[PET-OMat-S+D3(BJ) (machine-learned potential)] C6H8Al2O4 (P-1), -1% uniaxial strain along [001]: energy relative to the unstrained cell = 0.026 meV/atom, uniaxial stress, positive in tension = -0.082 GPa
[r²SCAN+D3(BJ)] C6HF5O (Cc), -3% axial strain along [100] at fixed cross-section: energy relative to the unstrained cell = 1.026 meV/atom, uniaxial stress, positive in tension = -1.035 GPa
[PET-OMAD-S (machine-learned potential)] Co2LiSbSe4 (I-42m), -1% biaxial strain parallel to (001): energy relative to the unstrained cell = 0.480 meV/atom, mean in-plane stress, positive in tension = -0.353 GPa
[GGA-PBEsol] yttrium scandium nitride YScN2 (C2/m), uniaxial strain ∥ [010]: -3%: energy relative to the unstrained cell = 12.55 meV/atom, uniaxial stress, positive in tension = -10.54 GPa